r²SCAN predicts that tetragonal CuBa2O2Se (space group P4/mmm) (evaluated at temperature T = 600 K) has a median heat-carrier MFP of 6.6 nm, a κ-weighted median phonon speed of 2.2 km s⁻¹ and a τ_median of heat-conducting phonons of 3.1 ps.
r²SCAN gives kiddcreekite (WSnCu6S8) (evaluated at temperature T = 600 K) a median heat-carrier MFP of 62 nm, a κ-weighted median phonon speed of 1.9 km s⁻¹ and a τ_median of heat-conducting phonons of 28 ps.
r²SCAN+U predicts that triclinic V3TiO8 (space group P1) (evaluated at temperature T = 300 K) has a median heat-carrier MFP of 36 nm, a κ-weighted median phonon speed of 3.7 km s⁻¹ and a τ_median of heat-conducting phonons of 7.5 ps.
r²SCAN+rVV10 gives monoclinic BiZnSr2P (space group P2_1/m) (evaluated at temperature T = 600 K) a median heat-carrier MFP of 15 nm, a κ-weighted median phonon speed of 1.7 km s⁻¹ and a τ_median of heat-conducting phonons of 7.8 ps.